r2SCAN linear response gives monoclinic TlFeSe₂ (No. 12) a linear-response magnon bandwidth W of 235 meV, a Weiss temperature from linear-response exchange parameters of -2283 K and a magnon velocity vm calculated by the linear-response method of 96.7 km s⁻¹. r2SCAN predicts that La2ThAl3 (Cmcm) (remark: the magnetic order is undecided) has a magnetic moment of 0.24 μB/atom. PBEsol+U+V (U and V by linear response) gives hexagonal NiCN₂ (nickel carbodiimide) (No. 194) (element: Ni) a highest PBEsol+U+V on-site magnetic moment of 1.63 μ_B. r2SCAN+rVV10 gives monoclinic BiBO₃ (bismuth orthoborate) (No. 9) a heat of formation of -2.03 eV per atom. PBE gives cubic PdAsS (No. 198) a heat of formation of -0.36 eV per atom. PBE gives tetragonal NaMnSe₂ (No. 122) a mass per unit volume of 4.00 g/cm3, an energy relative to the most stable decomposition products of 105 meV/atom, a cohesive energy (E_coh) of 3.19 eV per atom and a DOS at EF of 0.14 per eV per atom. PBE predicts that orthorhombic LiZn₂AlS₄ (No. 31) has a mass per unit volume of 3.02 g/cm3, an energy relative to the most stable decomposition products of 5 meV/atom and a cohesive energy (E_coh) of 3.49 eV per atom. r2SCAN+D3 gives orthorhombic Ti₃N₃Br₂Cl (No. 25) a computed electronic band gap of 0.64 eV. HSE06 gives monoclinic Pd₃S₄Cl₂ (No. 12) a computed electronic band gap of 1.22 eV. HSE06 gives monoclinic Lu₃O₄Cl (No. 8) a computed minimum vertical gap between the valence and conduction bands of 5.34 eV. r2SCAN predicts that trigonal Pb₂ThSi₂O₈ (No. 143) has a mass per unit volume of 6.95 g/cm3, an energy relative to the most stable decomposition products of 64 meV/atom and a cohesive energy (E_coh) of 6.08 eV per atom. r2SCAN predicts that WCrSi (Cmcm) (no spin) has a bulk elastic modulus of 289 GPa. GLLB-SC gives ZrSiP2N6 (C2/c) a computed minimum direct gap minus fundamental gap from GLLB-SC of 0.00 eV. r2SCAN+rVV10 gives trigonal CaMg₂AsP (No. 156) a magnetic moment of 0.00 μB/atom. r2SCAN+rVV10 predicts that monoclinic Ce₂(CN₂)₃ (cerium carbodiimide) (No. 12) has an atomic volume of 14.3 A^3/atom. r2SCAN gives orthorhombic BaAlO(BO₃) (No. 19) a heat of formation of -3.09 eV per atom. r2SCAN+U+rVV10 predicts that orthorhombic CrO (chromium(II) oxide) (No. 66) has a heat of formation of -1.90 eV per atom. HSE06+D3 predicts that rhombohedral BiB₃S₆ (No. 146) has a heat of formation of -0.39 eV per atom. r2SCAN+U gives ScWO4 (Cmmm) a max. atomic moment of 0.45 μ_B, a magnetization of 0.00 T and an energy gain of the FM state over the most stable alternative spin configuration of -1.8 meV per magnetic atom. PBE predicts that GdPt8 (I4/mmm) has a heat of formation of -0.38 eV per atom. r2SCAN+rVV10 gives monoclinic RbSnAsSe₃ (No. 8) a heat of formation of -0.59 eV per atom. r2SCAN gives monoclinic NiNb₄C₂S₄ (No. 10) a mass per unit volume of 5.98 g/cm3, an energy relative to the most stable decomposition products of 16 meV/atom, a cohesive energy (E_coh) of 6.17 eV per atom and a DOS at EF of 0.29 per eV per atom. PBEsol gives Ag3Sb (Pmmn) a mass per unit volume of 9.91 g/cm3 and a DOS at EF of 0.23 per eV per atom. When Ag3Sb (dyscrasite, Pmm2) is measured, the density is 9.74 g/cm³. r2SCAN gives K2PdTeO5 (Cmcm) a magnetic moment of 0.00 μB/atom. PBE gives cubic LuPd₂Al (No. 225) a magnetic moment of 0.00 μB/atom. HSE06 gives monoclinic NaLiSb₂O₆ (No. 12) an atomic volume of 13.8 A^3/atom. r2SCAN predicts that hexagonal CePtSi (No. 187) has an atomic volume of 21.2 A^3/atom. HSE06 gives cubic PbSn₃Te₄ (No. 221) a computed minimum vertical gap between the valence and conduction bands of 0.22 eV. r2SCAN gives tetragonal Ca₂FeCdSn₂ (No. 129) a heat of formation of -0.41 eV per atom. r2SCAN+U predicts that monoclinic Li₂ZnMo₂O₅ (No. 8) has a heat of formation of -1.97 eV per atom. r2SCAN predicts that Sr2BC3N3 (Pm) has an atomic volume of 17.3 A^3/atom. r2SCAN gives monoclinic FeOCl·H₂O (No. 4) a magnetic moment of 0.00 μB/atom.